Simulation summary

Compound & Symmetry & Case & Theory & Result \\
\hline
Li2Cu2MgSi4O12 & P-1 & - & r2SCAN+U & V/N 10.2 Å³/atom \\
Ba2 O5 W1 & Pnma, no. 62 & gap: HSE06, wavelength: 589, thickness: 500 & r2SCAN & theoretical Kane energy EP of the lowest direct interband transition 0.27 eV \\
chalcopyrite-type zinc tin phosphide & - & - & r2SCAN's harmonic phonons, and in part a learned potential's expansion of a structure that it relaxed and DFT didn't & zero-point renormalisation (ZPR) of the bandgap using r2SCAN phonons -75 meV; band-gap shift ΔEg at 300 K from the static-lattice value, using r2SCAN phonons -151 meV; temperature coefficient of the bandgap dE_g/dT around 300 K using r2SCAN phonons -0.385 meV/K \\
Ga2 Mg2 N4 Sr1(110) & P4/m, no. 83 & - & r2SCAN & γ_surf 1.26 J/m2 \\
ordered Mg0.75Hg0.25Te & P-43m, no. 215 & - & r2SCAN+rVV10 & maximum thickness-extensional electromechanical coupling k_t² 0.4 %; largest d33 over all crystal orientations 4.2 pC/N; highest longitudinal piezoelectric stress constant 0.16 C/m²; maximum effective transverse piezoelectric coefficient e31,f 0.14 C/m²; maximum longitudinal piezoelectric voltage coefficient 46.8 mV m/N; maximum energy harvesting figure of merit e31,f²/ε 0.2 GPa \\
calcite-type vanadium borate & - & - & r2SCAN+U & theoretical Kane energy EP of the lowest direct interband transition 0.00 eV; theoretical optical absorption edge minus bandgap 0.54 eV; birefringence Δn at 589 nm 0.326; index of refraction n for 589 nm light 1.95 \\
Cs2 Li1 Nb1 Se4 & Fddd, no. 70 & - & r2SCAN+rVV10 with independent particles and HSE06's gap & polarization anisotropy of the absorption onset 0.50 eV; ion-clamped dielectric constant within the independent-particle approximation (IPA) 4.65; maximum theoretical power conversion efficiency (PCE) of a solar absorber layer 500 nm thick 6.3 %; α at λ = 589 nm 0.00 per μm \\
AuCu3-type YIn3 & Pm-3m, no. 221 & - & r2SCAN & crystallographic density Dx 7.33 g/cm3; E_hull (compound itself excluded from the hull) -96 meV/atom; E_coh 3.36 eV/atom; density of states at the Fermi level 0.49 per eV per atom \\
SiTeS & P21/c & - & strained cells' stresses (r2SCAN) & P-wave modulus M as provided to AMSET 15 GPa \\
iron trigallide & P42/mnm, no. 136 & - & r2SCAN & incompressibility 118 GPa \\
Ga2 Hf5 N3 & R-3m, no. 166 & compare: mixture & RPBE against the same mixture relaxed again & E_RPBE(compound) − E_RPBE(competing-phase mixture) 13 meV/atom \\
TiVSnC & P63mc & - & r2SCAN & incompressibility 145 GPa \\
F5 K2 Na1 O1 Ti1 & I4, no. 79 & - & r2SCAN & shear modulus 27 GPa; E-modulus 69 GPa \\
β-lithium gallate & - & - & r2SCAN+rVV10 & highest principal lattice thermal conductivity (LTC) at 300 K from an r2SCAN phonon BTE calculation 25.17 W/mK \\
Al2 Ge2 Nd1(10-11) & P-3m1, no. 164 & - & r2SCAN+rVV10 & WF 3.49 eV \\
Ga1 Ni6 Ti1 & P4/mmm, no. 123 & - & r2SCAN, from the optical spectrum & conduction-electron plasma energy 3.11 eV \\